(010)-oriented orthorhombic GaAl2B2N5 surface (Imm2), 14.3 Å film
functional: sX-LDA
electron affinity χ: 2.11 eV

(11-20)-oriented rhombohedral CsO3Br surface (R3m), 16.1 Å film
functional: LDA
electron affinity χ: 2.28 eV

(010)-oriented double perovskite MgLa2PtO6 surface, 5.6 Å film
functional: r²SCAN
electron affinity χ: 4.66 eV

orthorhombic Ba2CdSb2 (barium cadmium antimonide) (Cmc2_1), (100)-oriented surface, 9.7 Å film
functional: GGA-PBEsol
electron affinity χ: 2.94 eV

PdN2O6, two-dimensional crystal
functional: SCAN
electron affinity χ: 5.34 eV

Gd2S3-type Sc2O3 (Pnma), (100) surface, 8.4 Å film
functional: r2SCAN+rVV10
electron affinity χ: 3.55 eV

(110)-oriented cubic CsKSiH6 surface (F-43m), 8.6 Å film
functional: MS-B86bl
electron affinity χ: 1.54 eV

(110)-oriented vacancy-ordered double perovskite Cs2ZrCl6 surface, 14.6 Å film
functional: LDA
electron affinity χ: 3.72 eV

(110)-oriented tetragonal BeCN2 surface (I-42d), 5.4 Å film
functional: HSE06
electron affinity χ: 1.23 eV

SrAuP (P63/mmc), (11-20) surface, 4.3 Å film
functional: HSE06
electron affinity χ: 2.49 eV

(100)-oriented orthorhombic MgZn4S4Se surface (Imm2), 5.8 Å film
functional: GGA-PBEsol
electron affinity χ: 3.62 eV

CdO (cadmium oxide), slab cut parallel to the (110) plane, about 11 Å thick, with Mg for the outermost Cd
functional: GGA-PBEsol
electron affinity χ: 4.16 eV

tetragonal Rb4GaI5 (rubidium gallium iodide) (I4), (100)-oriented surface, 11.2 Å film
functional: WC
electron affinity χ: 1.52 eV

trigonal MgZn2O3 (magnesium zinc oxide) (P-3m1), (11-20)-oriented surface, 9.0 Å film
functional: r²SCAN
electron affinity χ: 3.85 eV

CsAuSe2S (C2/c), (001) surface, 3.5 Å film
functional: r2SCAN+D3(BJ)+SOC
electron affinity χ: 2.65 eV

MgBiS2Br (C2/m), (100) surface, 12.6 Å film
functional: vdW-DF-C09
electron affinity χ: 3.99 eV

TlNiGaF6 (P312), (11-20) surface, 7.8 Å film
functional: HSE06
electron affinity χ: 2.99 eV

Cs2Rb2HgBi2 (R-3m), (11-20) surface, 6.4 Å film
functional: LDA
electron affinity χ: 1.98 eV

monoclinic GaS (gallium sulfide) (C2/m), two-dimensional crystal, 3 layers
functional: LDA
electron affinity χ: 4.09 eV

trigonal CsSrBiBr6 (cesium strontium bismuth bromide) (P312), (11-20)-oriented surface, 3.8 Å film
functional: GGA-PBEsol
electron affinity χ: 3.89 eV

rhombohedral KNaHg2Br6 (potassium sodium mercury bromide) (R-3), (11-20)-oriented surface, 7.1 Å film
functional: r²SCAN
electron affinity χ: 4.03 eV

tetragonal SrCaCr2O8 (strontium calcium chromium oxide) (I-4m2), (100)-oriented surface, 7.4 Å film
functional: r²SCAN
electron affinity χ: 4.68 eV

(010)-oriented monoclinic Ba3NF3 surface (P2_1/m), 8.0 Å film
functional: r²SCAN
electron affinity χ: 0.91 eV

GaSeF (Pnnm), sheet, 2 layers
functional: MS-B86bl
electron affinity χ: 4.41 eV